Computed values

Within PBEsol, yttrium scandium indium nitride (YSc4In3N8) (Pm) is found to have an average nearest-neighbor distance around In (CN = 6) of 2.325 Å.
scandium aluminum indium nitride (Sc3AlInN5) (P2/m) was studied in PBEsol, where its average nearest-neighbor distance around In (CN = 6) equals 2.258 Å and its average nearest-neighbor distance around Al (CN = 6) equals 2.155 Å.
Within r2SCAN, scandium aluminum indium nitride (Sc6AlInN8) (P2) is found to have an average nearest-neighbor distance around In (CN = 6) of 2.291 Å and an average nearest-neighbor distance around Al (CN = 6) of 2.174 Å.
Y2Sc2AlInN6 (P2/m) was studied in PBEsol, where its average nearest-neighbor distance around In (CN = 6) equals 2.274 Å and its average nearest-neighbor distance around Al (CN = 6) equals 2.231 Å.
Within r2SCAN, scandium indium nitride (Sc3In2N5) (C2/m) is found to have an average nearest-neighbor distance around In (CN = 6) of 2.322 Å.
scandium indium nitride (Sc3InN4) (C2/m) was studied in PBEsol, where its average nearest-neighbor distance around In (CN = 6) equals 2.295 Å.
InP3O9 (Cc) was studied in PBE, where its average nearest-neighbor distance around In (CN = 6) equals 2.157 Å.
scandium indium nitride (ScInN2) (C2/m) was studied in PBEsol, where its average nearest-neighbor distance around In (CN = 6) equals 2.306 Å.
scandium indium aluminum nitride (ScIn2AlN4) (P2/m) was studied in PBEsol, where its average nearest-neighbor distance around In (CN = 6) equals 2.306 Å.
Within r2SCAN, scandium indium nitride (ScIn2N3) (Immm) is found to have an average nearest-neighbor distance around In (CN = 6) of 2.320 Å.